First-principles data

compound	space group	system	theory	remark	result
PtTiO4	I41md	electrons	HSE06+SOC	-	thermoelectric power (TEP) at 900 K with doping of 1e+18 per cubic centimetre -709 uV/K; thermoelectric power (TEP) at 900 K with doping of 1e+19 per cubic centimetre -511 uV/K; thermoelectric power (TEP) at 900 K with doping of 1e+20 per cubic centimetre -316 uV/K; thermoelectric power (TEP) at 900 K with doping of 1e+21 per cubic centimetre -144 uV/K
Ti3O5(SeO3)	P1	holes	HSE06+SOC	-	thermoelectric power (TEP) at 900 K with doping of 1e+18 per cubic centimetre 785 uV/K; thermoelectric power (TEP) at 900 K with doping of 1e+19 per cubic centimetre 586 uV/K; thermoelectric power (TEP) at 900 K with doping of 1e+20 per cubic centimetre 388 uV/K; thermoelectric power (TEP) at 900 K with doping of 1e+21 per cubic centimetre 187 uV/K
CsNa2BO3	Pmmn	holes	HSE06+SOC	-	thermoelectric power (TEP) at 900 K with doping of 1e+18 per cubic centimetre 827 uV/K; thermoelectric power (TEP) at 900 K with doping of 1e+19 per cubic centimetre 628 uV/K; thermoelectric power (TEP) at 900 K with doping of 1e+20 per cubic centimetre 430 uV/K; thermoelectric power (TEP) at 900 K with doping of 1e+21 per cubic centimetre 230 uV/K
Ca2ZnSb2	Cmc21	holes	r²SCAN+SOC	The undoped crystal's own electrons and holes change the coefficient by 10 μV/K or more up to 10¹⁸ per cm³ at 600 K and up to 10¹⁹ at 900 K, and the second set's often at heavier doping and lower temperature too. Those values, of which some even have their sign reversed, hang on the gap, and on giving electrons and holes the same relaxation time. r2SCAN usually makes a gap too narrow. HSE06 gives these bands a gap of 0.49 eV	thermoelectric power (TEP) at 900 K with doping of 1e+18 per cubic centimetre -10 uV/K; thermoelectric power (TEP) at 900 K with doping of 1e+19 per cubic centimetre 194 uV/K; thermoelectric power (TEP) at 900 K with doping of 1e+20 per cubic centimetre 171 uV/K
α-Sn2P2O7	No. 14	electron carriers	HSE06+SOC	-	thermoelectric power (TEP) at 900 K with doping of 1e+18 per cubic centimetre -689 uV/K; thermoelectric power (TEP) at 900 K with doping of 1e+19 per cubic centimetre -491 uV/K; thermoelectric power (TEP) at 900 K with doping of 1e+20 per cubic centimetre -296 uV/K; thermoelectric power (TEP) at 900 K with doping of 1e+21 per cubic centimetre -119 uV/K
LiMgVO4	No. 63	holes in the valence band	HSE06+SOC	-	thermoelectric power (TEP) at 900 K with doping of 1e+18 per cubic centimetre 792 uV/K; thermoelectric power (TEP) at 900 K with doping of 1e+19 per cubic centimetre 593 uV/K; thermoelectric power (TEP) at 900 K with doping of 1e+20 per cubic centimetre 397 uV/K; thermoelectric power (TEP) at 900 K with doping of 1e+21 per cubic centimetre 212 uV/K
TiSb2	No. 140	holes in the valence band	HSE06+SOC	-	thermoelectric power (TEP) at 900 K with doping of 1e+18 per cubic centimetre -29 uV/K; thermoelectric power (TEP) at 900 K with doping of 1e+19 per cubic centimetre -29 uV/K; thermoelectric power (TEP) at 900 K with doping of 1e+20 per cubic centimetre -24 uV/K; thermoelectric power (TEP) at 900 K with doping of 1e+21 per cubic centimetre 36 uV/K
AlSb	No. 136	holes in the valence band	HSE06+SOC	-	thermoelectric power (TEP) at 900 K with doping of 1e+18 per cubic centimetre 578 uV/K; thermoelectric power (TEP) at 900 K with doping of 1e+19 per cubic centimetre 386 uV/K; thermoelectric power (TEP) at 900 K with doping of 1e+20 per cubic centimetre 208 uV/K; thermoelectric power (TEP) at 900 K with doping of 1e+21 per cubic centimetre 83 uV/K